First-principles data

solid Tl(diglyme)(hfac), molecular crystal, space group Pnma, Z = 4 | rev-vdW-DF2 | D_calc: 2.298 g/cm3 | lattice constant along the shortest cell axis: 8.283 angstrom | median of the three unit-cell edge lengths: 10.535 angstrom | length of the longest crystallographic axis: 18.072 angstrom | lowest zone-centre optical phonon wavenumber: 13 cm^-1
Ru (space group P63/mmc), randomly placed S atoms on Ru sites, 6.2 per 100 lattice sites | GGA-PBEsol | D_calc: 12.1 g/cm3 | volume change relative to the perfect crystal with the same number of lattice sites (uncertainty at least 0.5 percentage points): 0.6 %
solid Os(C12H13)(C5Me5) (C12H13 has SMILES CC1(C)C=CC=C2C=CC=C[C-]21), hypothetical P21/c molecular crystal with 4 formula units in the primitive cell, packing taken from the Ru analog | rev-vdW-DF2 | D_calc: 1.787 g/cm3 | lattice repeat distance along the unique axis: 8.481 angstrom
P21/c-phase Hf0.5Zr0.5O2 with 6.25% of the cation sites taken by Y and 3.12% of the anion sites taken by Cl, no applied stress, one SQS realization with cell contents Hf15Zr15Y2O62Cl2 | r2SCAN+rVV10 | density (ρ): 7.789 g/cm3 | effective polar optical phonon frequency: 335 cm^-1
VSi2 (space group #180), randomly located silicon vacancy defects (V_Si), 5% of Si sites or 3.2 defects per 100 total sites, initial magnetic moments parallel | GGA-PBEsol | D_calc: 4.67 g/cm3 | volume change relative to the perfect crystal with the same number of lattice sites (uncertainty at least 0.5 percentage points): -0.7 %
solid Zn3(C5H12N3)3(Et)3 (C5H12N3 has SMILES CN(C)C(=[N-])N(C)C), P-1 molecular crystal with 2 formula units in the primitive unit cell | rev-vdW-DF2 | D_calc: 1.420 g/cm3
solid Fe(C16H21N) (C16H21N has SMILES CCCCN(Cc1ccc[cH-]1)C[c-]1cccc1), molecular crystal, space group P21/c, 4 formula units per primitive cell | rev-vdW-DF2 | D_calc: 1.408 g/cm3 | lattice repeat distance along the unique axis: 20.366 angstrom
CoSi (space group #198), anti-site disordering, degree of long-range order 0.75 on a scale from 0 (random) to 1 (ordered), ferromagnetic initial guess | GGA-PBEsol | D_calc: 6.59 g/cm3 | volume change relative to the perfect crystal with the same number of lattice sites (uncertainty at least 0.5 percentage points): 4.0 %
ZrO2 (polar orthorhombic, No. 29) doped with Ga and V on 9.38% and 9.38% of the cation sites respectively, no applied stress, one SQS realization with cell contents Zr26Ga3V3O64 | r2SCAN+rVV10 (remark: the polar phase is strongly distorted) | density (ρ): 5.813 g/cm3 | effective polar optical phonon frequency: 252 cm^-1
W (space group Im-3m), randomly placed F atoms on W sites, 3.0 per 100 lattice sites | GGA-PBEsol (remark: many defects may have changed form on relaxing) | D_calc: 19.2 g/cm3 | volume change relative to the perfect crystal with the same number of lattice sites (uncertainty at least 0.5 percentage points): -0.4 %
YAl (space group #63), randomly located aluminum vacancy defects (V_Al), 12% of Al sites, equivalent to 6.2 per 100 total lattice sites | GGA-PBEsol (remark: even the perfect host changes shape in PBEsol, so it may not keep this structure; many defects may have changed form on relaxing; a cell changed shape, which a film might not allow; not fully relaxed) | D_calc: 3.93 g/cm3 | volume change relative to the perfect crystal with the same number of lattice sites (uncertainty at least 0.5 percentage points): -3.7 %
Zr3Al (space group Pm-3m), randomly placed Al atoms on Zr sites, 5.8 per 100 lattice sites, or 8% of the Zr sites | GGA-PBEsol | D_calc: 5.94 g/cm3 | volume change relative to the perfect crystal with the same number of lattice sites (uncertainty at least 0.5 percentage points): -1.6 %
Mo (space group Im-3m), randomly placed Ag atoms on Mo sites, 12.0 per 100 lattice sites | GGA-PBEsol | D_calc: 10.5 g/cm3 | volume change relative to the perfect crystal with the same number of lattice sites (uncertainty at least 0.5 percentage points): 1.0 %
PtAl2 (space group #225), Al randomly substituted for Pt, 17% of Pt sites, equivalent to 5.8 per 100 total lattice sites | GGA-PBEsol | D_calc: 6.99 g/cm3 | volume change relative to the perfect crystal with the same number of lattice sites (uncertainty at least 0.5 percentage points): 1.9 %
solid Ni(thd)2(C7H18N2) (C7H18N2 has SMILES CN(C)CCCN(C)C), molecular solid, space group P21/c, 4 f.u. per primitive cell, ordered approximation to the disordered crystal | rev-vdW-DF2 | D_calc: 1.180 g/cm3 | lattice repeat distance along the unique axis: 19.154 angstrom
Al3Y (space group #194), anti-site disordering, long-range order parameter S = 0.75, with 1 fully ordered and 0 fully disordered | GGA-PBEsol (remark: the lattice partly rebuilt itself on relaxing) | D_calc: 3.61 g/cm3 | volume change relative to the perfect crystal with the same number of lattice sites (uncertainty at least 0.5 percentage points): 2.0 %
Ir (space group Fm-3m), randomly placed Mg atoms on Ir sites, 5.8 per 100 lattice sites | GGA-PBEsol | D_calc: 21.4 g/cm3 | volume change relative to the perfect crystal with the same number of lattice sites (uncertainty at least 0.5 percentage points): 0.4 %
solid Os(cod)(C7H7F) (C7H7F has SMILES Cc1ccc(F)cc1), molecular crystal, space group P21/c, 4 formula units per primitive cell, hypothetical packing copied from the Ru analogue, an ordered model of a disordered crystal | rev-vdW-DF2 | D_calc: 2.238 g/cm3 | lattice repeat distance along the unique axis: 8.345 angstrom | lowest zone-centre optical phonon wavenumber: 26 cm^-1
wurtzite-structure ZnS with 8.33% of its cation sites occupied by Ca, no applied stress, one SQS realization with cell contents Zn44Ca4S48 | r2SCAN+rVV10 | density (ρ): 3.935 g/cm3 | effective polar optical phonon frequency in the plane normal to c: 274 cm^-1 | effective polar phonon frequency along c: 256 cm^-1
Ni36Al24N40 as a non-crystalline solid, quenched melt, initial moments set parallel | GGA-PBEsol (remark: some light atoms bonded to each other; its elements have begun to separate, so it may depend on the cell's size; not fully relaxed; a learned potential made the glass) | mass density (ρm): 5.03 g/cm3
CoSi2 (space group #225), Ar randomly substituted for Co, 17% of Co sites, equivalent to 5.8 per 100 total lattice sites | GGA-PBEsol (remark: the lattice partly rebuilt itself on relaxing; a cell changed shape, which a film might not allow) | D_calc: 4.41 g/cm3 | volume change relative to the perfect crystal with the same number of lattice sites (uncertainty at least 0.5 percentage points): 12.2 %
solid Hf2(acac)2(OiPr)6, molecular crystal, SG P-1, 1 f.u./primitive cell, hypothetical structure modeled on the Zr analog | rev-vdW-DF2 | D_calc: 1.708 g/cm3 | lowest zone-centre optical phonon wavenumber: 25 cm^-1
solid Dy(thd)3(bipy), P-1 molecular crystal with 2 formula units in the primitive unit cell | rev-vdW-DF2 | D_calc: 1.360 g/cm3 | lowest zone-centre optical phonon wavenumber: 27 cm^-1
Nb3Al (space group #223), anti-site disordering, long-range order parameter S = 0.00, with 1 fully ordered and 0 fully disordered | GGA-PBEsol | D_calc: 7.23 g/cm3 | volume change relative to the perfect crystal with the same number of lattice sites (uncertainty at least 0.5 percentage points): 1.9 %
m-Hf0.5Zr0.5O2 (space group P21/c) with uncompensated oxygen vacancies at 3.12% of oxygen sites, in-plane lattice fixed to the polar phase's (001) plane at -2% biaxial strain, most stable orientation of this phase, one Hf16Zr16O62 special quasirandom structure | r2SCAN+rVV10 | density (ρ): 8.221 g/cm3 | effective polar optical phonon frequency: 369 cm^-1
Ta (space group #229), Ru randomly substituted for Ta, defect-to-lattice-site ratio 6.0:100 | GGA-PBEsol | D_calc: 17.0 g/cm3 | volume change relative to the perfect crystal with the same number of lattice sites (uncertainty at least 0.5 percentage points): -1.8 %
CuAl2 (space group #140), Co randomly substituted for Cu, 9% of Cu sites, equivalent to 2.9 per 100 total lattice sites | GGA-PBEsol | D_calc: 4.51 g/cm3 | volume change relative to the perfect crystal with the same number of lattice sites (uncertainty at least 0.5 percentage points): -0.8 %
monoclinic (P21/c) Hf0.5Zr0.5O2 with Na on 6.25% of the cation sites and compensating vacancies on 4.69% of the O sites, stress-free, one quasi-random Hf15Zr15Na2O61 cell | r2SCAN+rVV10 | density (ρ): 7.543 g/cm3 | effective polar optical phonon frequency: 344 cm^-1
TiSi (space group #62), F randomly substituted for Si, 12% of Si sites, equivalent to 6.2 per 100 total lattice sites | GGA-PBEsol (remark: many defects may have changed form on relaxing) | D_calc: 4.29 g/cm3 | volume change relative to the perfect crystal with the same number of lattice sites (uncertainty at least 0.5 percentage points): -0.3 %
solid Fe(C13H15N2)2 (C13H15N2 has SMILES CC(C)(C)[N-]c1cccc2cccnc12), molecular crystal, space group C2/c, 4 formula units per primitive cell | rev-vdW-DF2 | D_calc: 1.344 g/cm3 | lattice repeat distance along the unique axis: 14.258 angstrom
(Ca, Ta) co-doped monoclinic Hf0.5Zr0.5O2 (P21/c) with 6.25% Ca and 12.5% Ta on the cation sites, no applied stress, one SQS realization with cell contents Hf13Zr13Ta4Ca2O64 | r2SCAN+rVV10 | density (ρ): 8.013 g/cm3 | effective polar optical phonon frequency: 342 cm^-1
polar Pca2₁ phase of Hf0.75Zr0.25O2 with 12.5 cat.% Gd and compensating vacancies on 3.12% of O sites, no applied stress, one SQS realization with cell contents Hf21Zr7Gd4O62 | r2SCAN+rVV10 | density (ρ): 9.106 g/cm3 | effective polar optical phonon frequency: 289 cm^-1